formula & system & functional & remark & initial-state part of the C 1s shift (relative to C bonded to 3 H and S in gaseous MeSO3H, after adding the adsorbate-free surface's work function) [eV] \\
\hline
(111)-oriented TiN with O on every N site of the next growth layer and H attached to one of every three such O atoms & C atom (in CH3O3S, which has no bond to the surface; bonded to 3 H and S) of reacted MeSO3H (split into CH3O3S (with no bond to the surface) and H (on O)), adsorbate coverage of 1.08 per nm² & r²SCAN ΔSCF on r²SCAN+rVV10 geometries & not checked against measurements; an idealized termination; other products may be lower & -1.24 \\